Relaxed structures from a DFT study of Mn on In's site in InAl3P4 (P-43m)

They can include metastable forms and reference structures, such as a clean host or a free molecule. Learned potentials proposed many of the starting structures, and made any amorphous part.

A periodic cell (Al18In5MnP24, charge +4), relaxed in r2SCAN:
48
Lattice="-5.5794 -5.5794 5.5794 -5.5794 5.5794 5.5794 -5.5794 0 -11.1589" pbc="T T T"
P -6.835 -1.234 -9.9
Al -8.38 0.079 -8.354
P -9.676 -1.457 -7.06
P -7.068 1.496 -6.996
Mn -11.154 -5.558 -5.581
Al -8.35 -2.796 -5.642
In -5.604 -0.003 -5.542
Al -8.375 2.81 -5.5
P -9.889 -4.275 -4.316
P -7.06 -1.499 -4.126
P -9.705 1.441 -4.122
Al -11.221 -2.805 -2.79
Al -8.361 -0.037 -2.783
Al -2.799 -0.038 -2.78
Al -11.076 2.803 -2.79
Al -5.586 2.773 -2.789
P -7.043 -4.132 -1.497
P -9.681 -1.522 -1.491
P -7.051 1.449 -1.455
P -12.579 1.492 -1.492
P -9.71 4.173 -1.452
P -4.141 -1.43 -1.435
Al -8.37 -2.847 -0.001
In -11.104 -0.02 -0.045
In -5.63 -0.021 0.032
Al -8.363 2.793 -0.002
P -12.586 -1.423 1.434
P -9.685 1.453 1.446
P -7.023 4.182 1.439
P -9.693 -4.133 1.493
P -7.053 -1.522 1.485
P -4.163 1.494 1.49
Al -5.514 -2.805 2.782
Al -13.935 -0.037 2.771
Al -8.376 -0.038 2.771
Al -11.16 2.773 2.776
Al -5.662 2.808 2.782
P -9.673 -1.503 4.113
P -7.031 1.441 4.119
P -6.85 -4.281 4.326
In -11.123 -0.004 5.527
Al -8.355 2.802 5.501
Al -8.388 -2.795 5.635
In -5.572 -0.007 5.57
P -9.675 1.492 6.995
P -7.059 -1.445 7.056
Al -8.353 0.08 8.343
P -9.909 -1.238 9.897

A periodic cell (Al18In5MnP24, charge +4, atomic moments summing to 2.4 μB), relaxed in r2SCAN:
48
Lattice="-5.5794 -5.5794 5.5794 -5.5794 5.5794 5.5794 -5.5794 0 -11.1589" pbc="T T T"
P -7.078 1.509 -7.023
Al -8.379 -2.794 -5.644
In -5.603 -0.004 -5.563
Al -8.384 2.818 -5.511
P -9.823 -4.223 -4.252
P -7.064 -1.495 -4.14
P -9.69 1.442 -4.12
Al -11.221 -2.803 -2.818
Al -13.951 0.027 -2.778
Al -8.367 -0.043 -2.794
Al -2.779 -0.028 -2.769
Al -11.085 2.825 -2.827
Al -5.563 2.773 -2.77
P -7.05 -4.138 -1.485
P -9.699 -1.518 -1.494
P -4.149 -1.448 -1.464
P -7.057 1.45 -1.453
P -12.588 1.519 -1.504
P -9.707 4.161 -1.45
P -15.396 -1.319 -1.329
Al -8.373 -2.836 -0.005
In -11.13 -0.025 -0.035
In -5.599 -0.023 0.027
Al -8.373 2.804 0.001
P -1.348 -1.32 1.328
P -7.031 4.164 1.443
P -9.69 -4.136 1.485
P -7.042 -1.518 1.479
P -12.583 -1.444 1.462
P -9.687 1.451 1.457
P -4.148 1.522 1.489
Al -5.518 -2.804 2.805
Al -13.956 -0.028 2.763
Al -8.369 -0.044 2.787
Al -2.782 0.035 2.768
Al -11.178 2.772 2.773
Al -5.65 2.827 2.814
P -9.665 -1.498 4.136
P -4.095 -1.426 4.094
P -7.043 1.443 4.111
P -6.912 -4.225 4.247
Al -8.348 2.812 5.508
Mn -5.58 -5.563 5.581
Al -8.346 -2.792 5.637
In -11.13 -0.01 5.552
In -5.573 -0.003 5.57
P -9.656 1.505 7.023
P -7.052 -1.419 7.051

A periodic cell (Al18In5MnP24, atomic moments summing to 3.7 μB), relaxed in r2SCAN with forces of up to 0.13 eV/Å left:
48
Lattice="-5.5794 -5.5794 5.5794 -5.5794 5.5794 5.5794 -5.5794 0 -11.1589" pbc="T T T"
P -7.073 1.48 -7.015
Al -8.395 -2.848 -5.596
In -5.612 -0.005 -5.581
Al -8.392 2.862 -5.574
P -9.751 -4.263 -4.172
P -12.597 -1.476 -4.136
P -7.067 -1.488 -4.136
P -9.706 1.484 -4.134
Al -11.163 -2.85 -2.816
Al -8.375 0.002 -2.808
Al -2.804 -0.007 -2.809
Al -5.572 2.784 -2.791
Al -11.147 2.862 -2.823
P -9.696 -1.486 -1.492
P -4.143 -1.442 -1.468
P -7.037 1.445 -1.457
P -12.588 1.48 -1.498
P -7.022 -4.129 -1.448
P -15.322 -1.301 -1.414
P -9.696 4.137 -1.442
Al -8.368 -2.798 -0.002
In -11.143 -0.003 -0.037
In -5.592 -0.005 0.027
Al -8.367 2.784 -0.002
P -9.714 -4.13 1.444
P -1.415 -1.297 1.407
P -7.037 4.142 1.434
P -7.039 -1.485 1.487
P -12.591 -1.438 1.46
P -9.699 1.445 1.453
P -4.152 1.478 1.491
Al -5.573 -2.852 2.811
Al -13.931 -0.006 2.803
Al -8.36 0.003 2.802
Al -2.818 0.017 2.813
Al -11.166 2.783 2.785
Al -5.588 2.863 2.815
P -9.667 -1.49 4.128
P -4.136 -1.479 4.127
P -7.027 1.484 4.128
P -6.991 -4.264 4.172
Mn -5.578 -5.576 5.577
Al -8.342 -2.847 5.591
In -11.119 -0.004 5.57
In -5.576 0.008 5.575
Al -8.342 2.861 5.565
P -9.661 1.48 7.012
Al -8.338 0.013 8.339

A periodic cell (Al18In5MnP24, charge -2, atomic moments summing to 4.1 μB), relaxed in r2SCAN:
48
Lattice="-5.5794 -5.5794 5.5794 -5.5794 5.5794 5.5794 -5.5794 0 -11.1589" pbc="T T T"
P -7.039 1.456 -7.037
Al -8.41 -2.834 -5.571
In -5.581 -0.002 -5.58
Al -8.396 2.807 -5.61
P -9.763 -4.19 -4.187
P -7.049 -1.458 -4.133
P -9.701 1.463 -4.123
Al -11.147 -2.835 -2.833
Al -5.579 -2.763 -2.791
Al -8.364 0.005 -2.791
Al -2.763 0.025 -2.767
Al -11.188 2.809 -2.822
P -7.032 -4.115 -1.463
P -9.702 -1.462 -1.474
P -4.113 -1.45 -1.453
P -12.618 1.459 -1.465
P -7.03 1.467 -1.453
P -9.706 4.129 -1.471
P -15.323 -1.392 -1.411
Al -8.365 -2.766 -0.004
In -11.158 -0.004 -0.019
In -5.574 -0.003 0.008
Al -8.37 2.817 -0.003
P -12.62 -1.447 1.447
P -1.41 -1.393 1.406
P -9.705 1.463 1.447
P -9.699 -4.115 1.454
P -7.028 -1.459 1.466
P -4.12 1.462 1.463
P -7.032 4.131 1.461
Al -11.156 -2.764 2.781
Al -5.588 -2.835 2.828
Al -13.971 0.029 2.76
Al -8.368 0.002 2.784
Al -2.764 -0.006 2.764
Al -5.551 2.814 2.819
P -9.686 -1.461 4.123
P -4.12 -1.46 4.117
P -7.039 1.465 4.122
P -6.977 -4.187 4.181
Al -8.326 -2.829 5.566
In -11.152 -0.006 5.57
In -5.577 0.005 5.573
Al -8.34 2.811 5.608
Mn -5.584 5.554 5.577
P -7.033 -1.456 7.034
P -9.699 1.456 7.033
Al -8.393 -0.007 8.388

A periodic cell (Al18In5MnP24, charge -1, atomic moments summing to 4.3 μB), relaxed in r2SCAN:
48
Lattice="-5.5794 -5.5794 5.5794 -5.5794 5.5794 5.5794 -5.5794 0 -11.1589" pbc="T T T"
Al -8.343 -0.015 -8.393
P -7.038 1.462 -7.037
Al -8.396 -2.813 -5.569
In -5.581 0 -5.588
Al -8.395 2.813 -5.604
P -9.755 -4.173 -4.179
P -7.038 -1.457 -4.129
P -9.703 1.46 -4.125
Al -11.146 -2.814 -2.821
Al -5.578 -2.783 -2.789
Al -8.37 0.003 -2.795
Al -2.761 0.022 -2.767
Al -11.181 2.814 -2.819
P -7.035 -4.125 -1.46
P -9.702 -1.46 -1.466
P -4.116 -1.453 -1.457
P -12.618 1.464 -1.465
P -7.032 1.455 -1.453
P -9.701 4.125 -1.466
Al -8.368 -2.787 -0.002
In -11.167 -0.001 -0.017
In -5.568 0 0.007
Al -8.368 2.8 -0.001
P -1.403 -1.399 1.4
P -9.706 1.454 1.448
P -9.7 -4.125 1.456
P -12.62 -1.451 1.451
P -7.032 -1.458 1.459
P -4.118 1.463 1.46
P -7.031 4.128 1.457
Al -11.159 -2.784 2.783
Al -5.591 -2.815 2.814
Al -13.974 0.023 2.76
Al -8.366 0.003 2.789
Al -5.557 2.813 2.813
P -9.694 -1.462 4.12
P -4.115 -1.457 4.114
P -7.033 1.458 4.122
P -6.983 -4.172 4.173
Mn -5.58 -5.575 5.577
Al -8.339 -2.812 5.565
In -11.149 0 5.577
In -5.575 -0.006 5.575
Al -8.341 2.813 5.599
P -7.038 -1.451 7.037
P -9.698 1.461 7.032
Al -8.393 -0.015 8.388
P -9.755 -1.4 9.753

A periodic cell (Al18In5MnP24, charge +1, atomic moments summing to 3 μB), relaxed in r2SCAN with forces of up to 0.24 eV/Å left:
48
Lattice="-5.5794 -5.5794 5.5794 -5.5794 5.5794 5.5794 -5.5794 0 -11.1589" pbc="T T T"
P -7.042 1.465 -7.028
Al -8.355 -2.804 -5.642
In -5.578 -0.009 -5.572
Al -8.345 2.824 -5.562
P -9.77 -4.252 -4.278
P -7.059 -1.48 -4.145
P -9.686 1.471 -4.145
Al -11.11 2.862 -2.855
Al -11.185 -2.837 -2.84
Al -13.917 0.039 -2.806
Al -8.366 -0.007 -2.803
Al -2.807 -0.034 -2.757
Al -5.567 2.777 -2.775
P -7.051 -4.135 -1.486
P -9.69 -1.509 -1.507
P -12.569 1.504 -1.523
P -9.686 4.144 -1.464
P -4.174 -1.454 -1.448
P -15.301 -1.3 -1.352
P -7.039 1.442 -1.447
In -11.128 0.001 -0.063
Al -8.368 -2.814 -0.002
Al -8.366 2.79 -0.001
In -5.604 0 0.053
P -1.432 -1.293 1.349
P -12.56 -1.45 1.439
P -9.696 1.443 1.443
P -9.688 -4.135 1.479
P -7.044 -1.506 1.501
P -4.17 1.502 1.517
P -7.045 4.152 1.458
Al -5.555 -2.838 2.834
Al -13.929 -0.037 2.75
Al -8.369 -0.005 2.798
Al -2.817 0.042 2.8
Al -11.171 2.776 2.768
Al -5.624 2.864 2.848
P -9.678 -1.479 4.136
P -4.122 -1.452 4.115
P -7.047 1.472 4.14
P -6.979 -4.248 4.28
Al -8.385 -2.8 5.635
In -11.153 -0.004 5.561
In -5.575 0.014 5.575
Al -8.386 2.826 5.555
Mn -5.579 5.544 5.572
P -7.033 -1.448 7.034
P -9.691 1.467 7.026

A periodic cell (Al36In11MnP48, charge +2, atomic moments summing to 2.4 μB), relaxed in r2SCAN:
96
Lattice="5.5794 11.1589 5.5794 5.5794 5.5794 -11.1589 -5.5794 11.1589 -5.5794" pbc="T T T"
Mn 0.007 16.733 -16.726
Al 0.041 13.978 -13.963
Al 2.807 11.156 -13.93
P 1.454 15.299 -12.6
P 4.115 23.767 -12.621
In 0.004 11.182 -11.153
Al 2.785 19.525 -11.159
Al 2.805 8.37 -11.099
Al 2.797 13.964 -11.148
In 0.003 16.761 -11.146
P 4.129 9.737 -9.698
P 1.458 12.633 -9.697
P 7.04 12.636 -9.696
P -1.451 15.298 -9.702
P 4.126 15.304 -9.698
P 1.458 18.206 -9.691
P 7.062 18.206 -9.674
P 4.134 20.859 -9.708
P 7.044 23.766 -9.693
Al 2.795 5.636 -8.375
Al 5.538 8.37 -8.379
Al -2.798 11.217 -8.363
Al 2.783 11.18 -8.356
Al 0.01 13.978 -8.366
Al 5.57 13.96 -8.371
Al 8.382 16.712 -8.353
Al 2.789 16.752 -8.359
Al 5.583 19.53 -8.354
Al 2.804 22.324 -8.382
Al -0.019 8.401 -8.347
P 7.031 9.683 -7.056
P 4.135 23.802 -7.065
P 4.119 7.052 -7.022
P 1.456 9.718 -7.029
P -1.444 12.632 -7.039
P 4.12 12.635 -7.03
P 1.455 15.307 -7.016
P 7.021 15.301 -7.03
P 4.109 18.219 -7.024
P 7.061 20.843 -7.013
P 1.459 20.888 -7.038
P 9.823 18.095 -6.913
Al 2.811 2.821 -5.597
In 0.005 5.603 -5.574
Al 2.792 8.398 -5.568
In 0.012 11.182 -5.576
In 5.591 11.177 -5.596
Al -2.802 13.949 -5.619
Al 2.788 13.969 -5.569
Al 8.378 13.972 -5.62
In -0.018 16.757 -5.566
In 5.564 16.763 -5.577
Al 2.771 19.551 -5.572
Al -2.806 8.399 -5.537
P -4.232 12.529 -4.231
P 9.79 15.401 -4.221
P 1.461 7.053 -4.12
P -1.442 9.72 -4.126
P 4.141 9.727 -4.124
P 1.466 12.627 -4.119
P 7.064 12.643 -4.134
P -1.478 15.262 -4.127
P 4.119 15.31 -4.119
P 1.443 18.223 -4.092
P 7.012 18.216 -4.109
P 4.097 20.887 -4.108
Al 0.059 2.79 -2.773
Al 2.802 5.6 -2.795
Al 0.009 8.384 -2.781
Al 5.588 8.389 -2.789
Al -2.799 11.137 -2.799
Al 2.798 11.172 -2.789
Al -0.002 13.946 -2.792
Al 5.584 13.971 -2.807
Al 2.774 16.746 -2.773
Al -0.043 19.553 -2.777
P -1.458 7.058 -1.456
P 4.127 7.055 -1.457
P 1.459 9.723 -1.452
P -1.474 12.622 -1.473
P 4.133 12.639 -1.469
P 7.048 15.306 -1.48
P 1.46 4.157 -1.45
P 1.45 15.278 -1.443
P 4.093 18.223 -1.442
P 1.355 20.983 -1.364
In 0.001 5.615 0.002
Al 2.786 8.38 -0.007
In 0.003 11.174 0.004
In 5.579 11.183 -0.014
Al 2.803 13.95 0.006
In -0.001 16.743 0.001
P 4.127 9.722 1.444
P 7.047 12.636 1.434
P 4.144 15.262 1.483
Al 2.775 5.572 2.775

A periodic cell (Al36In11MnP48, atomic moments summing to 3.7 μB), relaxed in r2SCAN:
96
Lattice="5.5794 11.1589 5.5794 5.5794 5.5794 -11.1589 -5.5794 11.1589 -5.5794" pbc="T T T"
P 1.409 18.071 -15.317
Al 0.007 14.006 -13.972
P 1.463 15.288 -12.596
In 0.005 11.181 -11.174
Al 2.795 13.946 -11.152
In 0.003 16.754 -11.153
Al 2.793 19.538 -11.16
P 4.13 9.689 -9.711
P 1.466 12.615 -9.694
P -1.448 15.284 -9.706
P 4.123 15.291 -9.703
P 1.465 18.208 -9.697
P 4.126 20.883 -9.71
Al 2.78 5.597 -8.367
Al 5.576 8.324 -8.394
Al -0.009 8.383 -8.369
Al 2.795 11.143 -8.369
Al -2.79 11.167 -8.377
Al 0.007 13.954 -8.367
Al 5.577 13.953 -8.372
Al 2.789 16.743 -8.364
Al 5.581 19.544 -8.374
Al 2.792 22.337 -8.376
P 7.031 9.689 -7.055
P 4.127 23.809 -7.063
P 4.113 7.043 -7.027
P 1.453 9.705 -7.028
P -1.453 12.62 -7.047
P 4.119 12.622 -7.043
P 1.452 15.295 -7.024
P 7.022 15.3 -7.043
P 9.743 18.09 -6.988
P 4.113 18.217 -7.045
P 1.452 20.882 -7.039
P 7.047 20.855 -7.028
Al 2.79 2.803 -5.587
In -0.012 5.6 -5.574
Al -2.811 8.427 -5.579
Al 2.791 8.377 -5.57
In 0.005 11.174 -5.577
In 5.597 11.177 -5.593
Al -2.821 13.896 -5.582
Al 2.791 13.957 -5.577
Al 8.4 14.02 -5.587
In -0.014 16.751 -5.565
In 5.573 16.761 -5.585
Al 2.783 19.544 -5.581
Al 8.391 19.489 -5.586
P 9.758 15.416 -4.161
P 1.465 7.035 -4.112
P -1.438 9.709 -4.118
P 4.137 9.719 -4.128
P 1.461 12.628 -4.116
P 7.062 12.656 -4.136
P -1.479 15.263 -4.129
P 4.121 15.301 -4.128
P 1.445 18.228 -4.103
P 7.025 18.209 -4.118
P 4.124 20.878 -4.136
Al 2.79 5.563 -2.783
Al 0.006 8.368 -2.785
Al 5.582 8.378 -2.789
Al -2.779 11.148 -2.78
Al 2.794 11.164 -2.791
Al -0.001 13.958 -2.787
Al 5.579 13.966 -2.797
Al 2.784 16.756 -2.788
Al -0.001 19.595 -2.765
P -1.46 7.037 -1.461
P 4.117 7.042 -1.461
P 1.457 9.711 -1.457
P -1.459 12.626 -1.459
P 4.116 12.637 -1.468
P 1.451 15.303 -1.454
P 7.028 15.298 -1.456
P -1.46 18.226 -1.464
P 4.1 18.226 -1.453
P 1.448 4.107 -1.449
P 1.415 20.985 -1.403
Mn -0.001 0.008 -0.006
In -0.001 5.577 -0.002
Al 2.786 8.373 -0.002
In 0 11.168 -0.001
In 5.573 11.181 -0.007
Al 2.786 13.964 0.001
In 0 16.774 -0.001
P 4.117 9.718 1.441
P 7.043 12.625 1.447
P 1.458 7.037 1.458
P 1.455 12.629 1.454
P 4.133 15.273 1.47
P 1.462 18.221 1.458
Al 2.791 5.581 2.79
Al 2.786 11.167 2.783
Al 5.574 13.904 2.814
Al 2.787 16.737 2.786

A periodic cell (Al36In11MnP48, charge -1, atomic moments summing to 4.3 μB), relaxed in r2SCAN:
96
Lattice="5.5794 11.1589 5.5794 5.5794 5.5794 -11.1589 -5.5794 11.1589 -5.5794" pbc="T T T"
P 1.453 15.282 -12.622
Al 2.783 13.951 -11.165
In 0 16.746 -11.173
Al 2.79 19.53 -11.163
P 4.125 9.698 -9.705
P 1.458 12.615 -9.701
P -1.451 15.285 -9.711
P 4.128 15.279 -9.708
P 1.46 18.195 -9.7
P 4.129 20.862 -9.707
Al 5.6 8.338 -8.401
Al 2.79 11.148 -8.373
Al -0.006 13.943 -8.368
Al 5.588 13.953 -8.364
Al 2.791 16.731 -8.37
Al 5.587 19.53 -8.368
Al 2.792 22.315 -8.368
Al 5.557 25.133 -8.398
P 4.116 7.04 -7.048
P 1.448 9.705 -7.031
P 7.029 9.697 -7.041
P -1.469 12.619 -7.042
P 4.118 12.617 -7.042
P 1.45 15.283 -7.033
P 7.044 15.282 -7.031
P 4.119 18.197 -7.041
P 1.453 20.863 -7.031
P 7.041 20.856 -7.026
P 4.122 23.78 -7.042
Al 2.79 8.364 -5.585
In -0.014 11.167 -5.579
In 5.588 11.166 -5.584
Al -2.822 13.917 -5.558
Al 2.79 13.949 -5.579
Al 8.399 13.975 -5.555
In -0.004 16.745 -5.571
In 5.59 16.744 -5.582
Al 2.791 19.528 -5.573
Al 8.4 19.496 -5.597
In 5.575 22.319 -5.584
P -4.175 12.561 -4.175
P 9.755 15.332 -4.174
P 1.458 7.035 -4.121
P -1.463 9.703 -4.127
P 4.127 9.704 -4.131
P 1.459 12.616 -4.119
P 7.042 12.618 -4.122
P -1.462 15.276 -4.13
P 4.128 15.283 -4.127
P 1.457 18.198 -4.116
P 7.044 18.194 -4.119
P 4.122 20.866 -4.121
Al 2.785 5.568 -2.789
Al -0.007 8.371 -2.796
Al 5.58 8.37 -2.789
Al -2.82 11.176 -2.82
Al 2.789 11.151 -2.788
Al 5.585 13.949 -2.788
Al -0.005 13.951 -2.789
Al -2.784 16.733 -2.783
Al 2.791 16.736 -2.788
Al 8.397 16.712 -2.818
Al 5.58 19.522 -2.795
Al 0.025 19.556 -2.759
Al 2.76 22.291 -2.763
P 1.454 4.118 -1.455
P -1.463 7.036 -1.462
P 4.117 7.038 -1.461
P 1.451 9.699 -1.452
P -1.465 12.614 -1.465
P 4.118 12.617 -1.461
P 1.453 15.282 -1.451
P 7.038 15.287 -1.457
P -1.461 18.206 -1.462
P 4.116 18.201 -1.458
P 1.406 20.911 -1.404
In -0.001 5.576 -0.002
Al 2.794 8.373 0.009
In 0 11.171 0
In 5.577 11.165 0.011
Al 2.791 13.95 0.008
Al 8.364 13.943 0.001
In 5.575 16.74 -0.004
In -0.001 16.757 -0.001
Al 2.76 19.553 -0.021
Mn 0 22.311 0
P 1.459 7.033 1.46
P 4.128 9.702 1.463
P 1.465 12.612 1.465
P 7.039 12.615 1.464
P 4.133 15.277 1.461
P 1.459 18.201 1.46
Al 2.822 11.176 2.821
Al 5.561 13.916 2.82
Al 2.784 16.73 2.784
P 4.175 12.564 4.175

A periodic cell (Al36In11MnP48, charge +1, atomic moments summing to 3.1 μB), relaxed in r2SCAN:
96
Lattice="5.5794 11.1589 5.5794 5.5794 5.5794 -11.1589 -5.5794 11.1589 -5.5794" pbc="T T T"
Al 0.036 13.987 -13.97
Al 2.796 11.154 -13.939
P 1.466 15.289 -12.6
P 4.11 23.775 -12.621
In -0.013 11.187 -11.159
In 0.003 16.747 -11.156
Al 2.783 19.526 -11.165
In 5.577 22.333 -11.156
Al 2.795 13.949 -11.149
P 4.126 9.703 -9.718
P 1.456 12.619 -9.695
P -1.449 15.287 -9.702
P 4.124 15.295 -9.702
P 1.454 18.204 -9.699
P 7.033 18.213 -9.699
P 4.119 20.869 -9.713
Al 2.798 5.623 -8.395
Al 5.558 8.332 -8.409
Al -0.014 8.391 -8.358
Al 2.79 11.155 -8.37
Al 0.013 13.968 -8.363
Al 5.57 13.954 -8.373
Al 2.785 16.748 -8.364
Al 8.357 16.754 -8.365
Al 5.569 19.538 -8.366
Al 2.794 22.333 -8.384
Al -2.804 11.205 -8.347
P 7.025 9.674 -7.068
P 4.128 23.808 -7.065
P 4.123 7.041 -7.034
P 1.459 9.705 -7.032
P -1.438 12.625 -7.032
P 4.116 12.623 -7.039
P 1.454 15.306 -7.015
P 7.015 15.303 -7.043
P 9.743 18.105 -6.965
P 4.101 18.22 -7.028
P 1.452 20.89 -7.038
P 7.033 20.859 -7.022
Al 2.801 2.812 -5.591
In 0.007 5.595 -5.577
Al 2.797 8.381 -5.575
In 0.017 11.169 -5.574
In 5.592 11.167 -5.606
Al -2.806 13.921 -5.595
Al 2.789 13.961 -5.573
Al 8.381 13.99 -5.617
In -0.013 16.757 -5.555
In 5.561 16.758 -5.584
Al 8.37 19.516 -5.577
Al 2.766 19.553 -5.569
Al -2.789 8.398 -5.542
P -4.17 12.482 -4.19
P 9.795 15.38 -4.211
P 1.473 7.035 -4.117
P -1.422 9.705 -4.113
P 4.14 9.72 -4.129
P 1.467 12.623 -4.115
P 7.056 12.646 -4.145
P -1.475 15.261 -4.125
P 4.114 15.308 -4.121
P 1.437 18.235 -4.082
P 7.013 18.212 -4.124
P 4.095 20.886 -4.106
Al 0.006 2.768 -2.765
Al 2.799 5.574 -2.782
Al 0.022 8.367 -2.778
Al 5.584 8.382 -2.788
Al -2.774 11.138 -2.788
Al 2.8 11.164 -2.787
Al 0.001 13.948 -2.786
Al 5.579 13.968 -2.808
Al 2.777 16.754 -2.773
Al -0.036 19.579 -2.75
P -1.455 7.044 -1.456
P 4.127 7.044 -1.454
P -1.462 12.619 -1.462
P 4.131 12.635 -1.465
P 7.048 15.3 -1.482
P 1.451 4.122 -1.447
P 1.466 9.713 -1.447
P 1.45 15.29 -1.447
P 4.109 18.218 -1.443
P 1.391 20.962 -1.334
Mn -0.013 0.046 -0.017
In 0.002 5.594 0
Al 2.794 8.375 0.004
In 0.001 11.17 0.001
In 5.574 11.177 0
Al 2.793 13.955 0.003
P 7.037 12.634 1.45
P 1.459 7.045 1.46
P 4.115 9.728 1.458
P 4.14 15.27 1.47
P 1.468 18.195 1.465
Al 2.779 5.569 2.78

A periodic cell (Al18In5MnP24, charge +2, net moment 2 μB), relaxed in HSE06:
48
Lattice="-5.5794 -5.5794 5.5794 -5.5794 5.5794 5.5794 -5.5794 0 -11.1589" pbc="T T T"
Al -8.37 0.062 -8.362
P -7.05 1.48 -7.006
Al -8.36 -2.781 -5.64
In -5.584 -0.003 -5.56
Al -8.374 2.81 -5.52
P -9.761 -4.179 -4.19
P -7.056 -1.48 -4.137
P -9.696 1.442 -4.123
Al -11.212 -2.785 -2.79
Al -8.361 -0.017 -2.789
Al -2.794 -0.044 -2.791
Al -11.092 2.813 -2.805
Al -5.569 2.772 -2.778
P -7.049 -4.134 -1.48
P -9.695 -1.493 -1.482
P -4.152 -1.451 -1.461
P -7.033 1.442 -1.452
P -12.59 1.486 -1.489
P -15.339 -1.377 -1.395
P -9.7 4.139 -1.441
Al -8.366 -2.813 -0.003
In -11.139 -0.007 -0.033
In -5.591 -0.004 0.021
Al -8.367 2.778 -0.004
P -1.408 -1.384 1.397
P -9.7 1.443 1.446
P -7.034 4.143 1.432
P -9.686 -4.133 1.472
P -7.034 -1.489 1.473
P -12.581 -1.448 1.452
P -4.147 1.487 1.487
Al -5.527 -2.787 2.782
Al -13.939 -0.046 2.783
Al -8.373 -0.019 2.78
Al -11.168 2.772 2.77
Al -5.647 2.815 2.799
P -9.676 -1.484 4.126
P -4.109 -1.434 4.104
P -7.041 1.441 4.118
P -6.977 -4.18 4.187
In -11.146 -0.005 5.548
Al -8.363 2.807 5.515
Mn -5.583 -5.567 5.584
Al -8.373 -2.781 5.635
In -5.577 0.011 5.575
P -7.047 -1.427 7.049
P -9.689 1.477 7.003
Al -8.366 0.064 8.358

A periodic cell (Al18In5MnP24, charge +1, net moment 3 μB), relaxed in HSE06:
48
Lattice="-5.5794 -5.5794 5.5794 -5.5794 5.5794 5.5794 -5.5794 0 -11.1589" pbc="T T T"
P -7.033 1.453 -7.034
Al -8.347 -2.792 -5.637
In -5.569 -0.008 -5.579
Al -8.338 2.818 -5.575
P -9.714 -4.204 -4.223
P -9.687 1.475 -4.153
P -7.049 -1.467 -4.147
Al -11.185 -2.825 -2.831
Al -13.917 0.027 -2.802
Al -8.371 -0.002 -2.807
Al -2.819 -0.036 -2.766
Al -5.566 2.775 -2.771
Al -11.114 2.852 -2.847
P -7.044 -4.134 -1.477
P -9.693 -1.497 -1.498
P -12.574 1.497 -1.515
P -9.685 4.14 -1.464
P -4.176 -1.462 -1.45
P -15.271 -1.34 -1.382
P -7.039 1.437 -1.445
In -11.137 0 -0.054
Al -8.368 -2.811 -0.003
In -5.596 -0.001 0.044
Al -8.364 2.786 0
P -12.559 -1.459 1.441
P -1.464 -1.339 1.381
P -9.697 1.437 1.439
P -9.695 -4.134 1.47
P -7.043 -1.494 1.491
P -4.166 1.495 1.507
P -7.045 4.149 1.459
Al -5.557 -2.826 2.825
Al -13.916 -0.04 2.761
Al -8.365 0.001 2.801
Al -2.817 0.033 2.797
Al -11.172 2.774 2.763
Al -5.617 2.855 2.841
P -9.687 -1.466 4.138
P -4.128 -1.449 4.122
P -7.043 1.475 4.147
P -7.031 -4.204 4.227
Al -8.393 -2.791 5.628
In -11.16 -0.003 5.568
In -5.576 0.015 5.576
Al -8.395 2.817 5.565
Mn -5.579 5.551 5.572
P -7.029 -1.447 7.026
P -9.701 1.455 7.033

A periodic cell (Al18In5MnP24, net moment 4 μB), relaxed in HSE06:
48
Lattice="-5.5794 -5.5794 5.5794 -5.5794 5.5794 5.5794 -5.5794 0 -11.1589" pbc="T T T"
P -7.067 1.482 -7.02
Al -8.395 -2.848 -5.588
In -5.611 -0.005 -5.587
Al -8.39 2.858 -5.579
P -9.736 -4.249 -4.148
P -7.066 -1.481 -4.139
P -9.706 1.482 -4.14
Al -11.161 -2.84 -2.816
Al -8.381 0.001 -2.807
Al -2.812 -0.009 -2.814
Al -5.571 2.786 -2.786
Al -11.146 2.854 -2.824
P -9.703 -1.48 -1.481
P -4.145 -1.447 -1.468
P -7.038 1.442 -1.459
P -12.591 1.483 -1.495
P -7.018 -4.127 -1.447
P -9.697 4.134 -1.445
Al -8.368 -2.797 -0.002
In -11.148 0.003 -0.03
In -5.584 0 0.022
Al -8.367 2.784 -0.003
P -9.72 -4.129 1.441
P -1.435 -1.315 1.43
P -7.036 4.135 1.44
P -7.028 -1.484 1.477
P -12.59 -1.445 1.458
P -9.695 1.444 1.455
P -4.145 1.481 1.485
Al -5.574 -2.846 2.814
Al -13.924 -0.008 2.806
Al -8.353 -0.001 2.799
Al -2.823 0.021 2.818
Al -11.167 2.785 2.778
Al -5.584 2.853 2.815
P -9.672 -1.478 4.132
P -4.134 -1.478 4.134
P -7.029 1.482 4.129
P -7.01 -4.252 4.152
Al -8.343 -2.843 5.581
In -11.124 -0.002 5.579
In -5.578 0.006 5.574
Al -8.344 2.858 5.568
P -7.021 -1.476 7.018
P -9.665 1.483 7.016
Al -8.335 0.015 8.336
P -9.723 -1.322 9.722
Mn -11.155 -0.002 11.156

A periodic cell (Al18In5MnP24, charge -1, net moment 5 μB), relaxed in HSE06:
48
Lattice="-5.5794 -5.5794 5.5794 -5.5794 5.5794 5.5794 -5.5794 0 -11.1589" pbc="T T T"
P -7.04 1.458 -7.045
Al -8.394 -2.811 -5.568
In -5.582 0.002 -5.596
Al -8.389 2.81 -5.609
P -9.743 -4.157 -4.165
P -7.036 -1.453 -4.132
P -9.703 1.463 -4.129
Al -11.145 -2.81 -2.818
Al -5.582 -2.784 -2.788
Al -8.372 0.004 -2.797
Al -2.763 0.028 -2.768
Al -11.183 2.809 -2.814
P -7.035 -4.127 -1.456
P -9.706 -1.454 -1.46
P -4.11 -1.458 -1.463
P -12.619 1.459 -1.461
P -7.03 1.455 -1.458
P -9.7 4.124 -1.467
Al -8.367 -2.784 -0.002
In -11.169 0.001 -0.008
In -5.561 0 -0.001
Al -8.368 2.797 -0.004
P -9.702 -4.128 1.449
P -12.622 -1.455 1.455
P -7.026 -1.452 1.453
P -9.704 1.456 1.454
P -4.116 1.46 1.457
P -7.038 4.124 1.461
Al -11.155 -2.784 2.782
Al -5.591 -2.81 2.812
Al -13.972 0.027 2.762
Al -8.363 0.003 2.791
Al -2.766 -0.022 2.763
Al -5.553 2.811 2.807
P -9.701 -1.454 4.126
P -4.12 -1.452 4.119
P -7.035 1.465 4.121
P -6.992 -4.158 4.161
P -4.164 4.163 4.162
Mn -5.577 -5.576 5.576
Al -8.342 -2.811 5.561
In -11.155 0.001 5.587
In -5.58 -0.003 5.575
Al -8.346 2.81 5.605
P -7.038 -1.454 7.034
P -9.699 1.457 7.038
P -6.99 4.164 6.991
Al -8.39 -0.021 8.389
